When MgPbSe2 (magnesium lead selenide) (P3m1) is calculated with DFT-LDA, the formation energy per atom is -0.7 eV per atom.
We ran GGA-PBE on NbTi3O8 (niobium titanium oxide) (Pmm2) ((010) plane strained biaxially by -1.2%) and found that its ΔE vs. the undeformed cell is 3.222 meV per atom and its direction-averaged in-plane stress σ_ip (positive for tension) is -2.254 GPa.
When Li2NbSbO6 (R3) (R3-ordered, unlike-pair fraction 54%) is calculated with DFT-LDA, the E_rel (reference: R3 ordering, 46% unlike pairs) is 11.37 meV per atom.
When Ni6InAs (P4/mmm) is calculated with GGA-PBE, the lattice parameter along the a axis is 3.671 Å, the cell length c is 7.306 Å, the mass per unit volume is 9.137 g/cm^3, the nearest-neighbor distance averaged over all atoms is 2.530 Å, the d_min(In–first shell) is 2.596 Å and the longest In–neighbour distance in the first coordination sphere is 2.674 Å.
When Sr2TiSnO6 (I4/m) (-0.8% uniaxial strain along [100]) is calculated with GGA-PBEsol, the ΔE vs. the undeformed cell is 0.568 meV per atom and the σ_uniaxial (tensile > 0) is -1.821 GPa.
When VSiC2 (P3m1) is calculated with RPBE (remark: doubtful: it includes the strain energy of another functional's geometry), the formation energy per atom is 0.0 eV per atom.
When Sr2CeWS6 (strontium cerium tungsten sulfide) (P4/mmm) (at p = 8 GPa) is calculated with SevenNet-0 (machine-learned potential), the atomic volume is 23 Å³ per atom.
When ordered Mg0.5Cd0.5SnO3 (R3) is calculated with GGA-PBE, the calculated smallest direct gap is 1.699 eV.
When Be4TeO7 (F-43m) (-1.5% biaxial (111) strain at constant perpendicular cell length) is calculated with PET-OMAD-S (machine-learned potential), the ΔE vs. the undeformed cell is 6.073 meV per atom and the direction-averaged in-plane stress σ_ip (positive for tension) is -7.196 GPa.
We ran GGA-PBE on intermetallic Co2PtPd (Cmmm) and found that its atomic volume is 13 Å³ per atom.
We ran GGA-PBEsol on intermetallic AuIn3 (C2/m) ((001) plane strained biaxially by -0.75%) and found that its lattice parameter along the a axis is 6.134 Å, its lattice constant b is 3.548 Å, its cell length c is 8.878 Å, its mass per unit volume is 9.611 g/cm^3, its nearest-neighbor distance averaged over all atoms is 2.877 Å and its d_min(In–first shell) is 2.797 Å.
When a sheet of ZnI2 is calculated with HSE, the electron affinity is 2.9 eV.